Crystal  Space group  Case  Method  Remark  Result  lab value
KNi2Te2  No. 139  -  vdW-DF3-opt1  without LO-TO splitting  maximum zone-center phonon frequency (no LO-TO splitting) 217 cm^-1  -
TaTiNi2  No. 123  -  LDA  -  cell volume per atom 13.2 Å^3/atom  -
YAgSe2  No. 12  -  r²SCAN  -  cell volume per atom 26.2 Å^3/atom  -
scheelite-type BaWO4  -  (001)-plane biaxial strain: -1.5%  PBEsol  -  cell volume per atom 16.3 Å^3/atom  -
2H-CuAlO2  No. 194  +2.4% [11-20] uniaxial strain, lateral dimensions fixed  PBEsol+DMFT  -  largest long-lived d-shell local moment in the paramagnetic state 0.004 μ_B; largest equal-time local magnetic moment of any d shell 0.360 μ_B  -
ordered MgW0.5Mo0.5  No. 99  -  BEEF-vdW  -  formation enthalpy 0.28 eV per atom  -
LaCoO3  No. 74  -  optB86b-vdW  -  magnetic moment per atom 0.00 μ_B/atom  LaCoO3 (perovskite, pseudocubic): saturation moment per atom 0.7 μB (10 K, per Co, at 25 kOe in plane; epitaxial film, tensile-strained on SrTiO3/Si(100), SQUID magnetometry)
KO2I  No. 15  -  r²SCAN  -  lowest zone-center optical phonon frequency (negative if imaginary) 38.77 cm^-1; reflectance at 589 nm 13.08 %; optical constant n at 589 nm 2.123; k at 589 nm 0.133; optical constant n at 193 nm 1.855; k at 193 nm 0.305  -
Co4Pt5In  No. 123  -  LDA  -  magnetic moment per atom 0.86 μ_B/atom  -
SeS2  No. 166  -  HSE06+D3(BJ)  -  theoretical bandgap 1.15 eV  -
Zr4GaB  No. 124  -  PBEsol  -  formation enthalpy -0.42 eV per atom  -
Ti3Mo  Cmcm  -  LAK  doubtful: it includes the strain energy of another functional's geometry  formation enthalpy 0.01 eV per atom  -
Cu4In3Bi  No. 15  -  r²SCAN  doubtful  total energy with respect to the Pmm2-ordered phase -3.140 meV atom⁻¹  -
Al7N3P3As  Imm2  on the lattice of Ga7N3P3As  HSE06  -  theoretical minimum direct band gap 0.947 eV  -
V2Ta3Nb2C7  No. 160  -  PBEsol+DMFT  -  largest long-lived d-shell local moment in the paramagnetic state 0.186 μ_B; largest equal-time local magnetic moment of any d shell 1.774 μ_B; quasiparticle mass enhancement 1.127  -
GeSb4Se7  No. 164  -  HSE06  -  theoretical bandgap 0.37 eV  -
pyrite-type PbO2  No. 205  +1% strain applied along the [111] axis  r²SCAN  -  lattice parameter a 5.385 Å; mass per unit volume 10.18 g/cm3; mean nearest-neighbour (NN) spacing 2.194 Å; minimum distance from Pb to its nearest neighbors 2.189 Å; longest Pb–neighbour distance in the first coordination sphere 2.211 Å; mean transverse normal strain -0.289 %  unstrained PbO2 (P42/mnm): density 9640 kg/m³, or 9.64 g/cm³ (298 K)
CaNiO2  No. 123  under an applied pressure of 4 GPa  PBEsol  -  electronic DOS in a window of about ±0.2 eV centered on the Fermi energy 0.587 states/eV per atom; average band velocity magnitude at E_F 2.479 10⁵ m/s; near-E_F spin polarization -48.85 %; maximum atom-resolved spin moment 0.334 μ_B  -
ordered GaP0.4As0.6  No. 119  -  PBEsol  -  cell volume per atom 21.6 Å^3/atom  -
CuGeF4  No. 15  under an applied pressure of 9 GPa  HSE06  -  theoretical bandgap 2.67 eV  -
Hf2NbVO8F2  No. 8  -  HSE06  -  theoretical bandgap 4.66 eV  -
NpSn3  No. 123  -  BEEF-vdW  -  magnetic moment per atom 0.00 μ_B/atom  -
Ba2Rh2Zn  No. 15  -  PBEsol  -  electronic DOS in a window of about ±0.2 eV centered on the Fermi energy 0.416 states/eV per atom; total-energy difference E − E_R-3m 17.00 meV atom⁻¹  -
Na6H2ClF3  No. 8  -  HSE06+BSE  -  E_b^exc of the direct-exciton ground state 0.940 eV; photon energy of the first optically allowed exciton resonance 4.065 eV; refractive index n at 589 nm with electron-hole interaction 1.710  -
ZrAu2Al  No. 225  -  PBEsol  doubtful  average band velocity magnitude at E_F 6.725 10⁵ m/s  -
CaPt2AlSn  No. 129  +1% strain applied along the [110] axis  PBEsol  -  electronic DOS in a window of about ±0.2 eV centered on the Fermi energy 0.555 states/eV per atom; strain energy E_s 0.143 meV atom⁻¹; σ_uniaxial (tensile > 0) 0.272 GPa  -
BaAu4Bi4  No. 87  keeping the CaAu4Bi4 lattice  PBEsol  doubtful  mean nearest-neighbour (NN) spacing 2.850 Å  -
Zn7Al  No. 225  -  SG4  -  electronic DOS in a window of about ±0.2 eV centered on the Fermi energy 0.277 states/eV per atom; Voigt–Reuss–Hill shear modulus 31.56 GPa; aggregate Young's modulus Y (VRH) 84.50 GPa; stiffness matrix element C11 150.8 GPa; stiffness matrix element C12 55.54 GPa; stiffness matrix element C44 23.81 GPa  -
Ni2MoTe6  C2/m  -  PBEsol+DMFT  not the ground state; doubtful: the cells may differ in a second way, such as a distortion that only some of them made, so their differences needn't come from the stated change  largest long-lived d-shell local moment in the paramagnetic state 1.540 μ_B  -
BaYPdNiO5  P4mm  on the lattice of BaYCuNiO5  PBEsol  -  reflectance at 589 nm 37.11 %; optical constant n at 589 nm 1.867; k at 589 nm 1.912; optical constant n at 193 nm 2.115; k at 193 nm 0.945  -
CsTaAs2O8  No. 12  -  SevenNet-l3i5+D3(BJ) (machine-learned potential)  -  formation enthalpy -1.85 eV per atom  -
Al2InGa5As7Sb  Pm  +1% uniaxial strain along [001]  r²SCAN  -  theoretical bandgap 0.00 eV  -